Simulation summary

DFT (PBEsol) run on Ti6Cr2C3N5 (P1) finished: density of states within about 0.4 eV of the Fermi level = 0.357 states/eV per atom, spin polarisation near the Fermi level = -1.02 %, largest spin moment on one atom = 1.681 μB
DFT (PBEsol) run on V2CuAl (P4/mmm), Ni-on-Cu substitution (Ni_Cu), 1/8 substitution finished: density of states within about 0.4 eV of the Fermi level = 0.866 states/eV per atom
DFT (PBEsol) run on FeB (Cmcm), Sb substituting for Fe, 1 in 12 finished: density of states within about 0.4 eV of the Fermi level = 0.685 states/eV per atom, spin polarisation near the Fermi level = -26.72 %, net spin moment of the cell = 6.104 μB, largest spin moment on one atom = 0.893 μB
SOGGA run on Mg2NiAu4 (I4/mmm) finished: density of states within about 0.4 eV of the Fermi level = 0.304 states/eV per atom